Calculated properties

At the r²SCAN level, the stacking fault on (110) in MoSi2 (I4/mmm) (with a shift of 1/4[1-11], under 3% tensile strain along the plane's normal, counting the work against that constant stress) (remark: this method missed its lab check) shows a fault energy per unit area of 407 mJ/m².